Simulation summary

Formula, System, Theory, Remark, Co 2p3/2 binding energy shift relative to the substrate peak [eV], "Co 2p3/2 CLS in the initial-state approximation, relative to the substrate peak [eV]", Final-state term of ΔEB(Co 2p3/2) relative to the substrate peak [eV]
adsorbate-free Co (0001) facet, "surface Co atom (bonded to 9 Co, and to O of the adsorbate; 0.1 Å above the adsorbate-free surface's top heavy atom; one of 4 alike) beside reacted H2O2 (split into 2 × OH (on Co)), coverage = 1.19/nm2", r2SCAN ΔSCF on r2SCAN+rVV10 geometries, other products may be lower; about the mean of a spin-split line, -0.09, -0.14, 0.05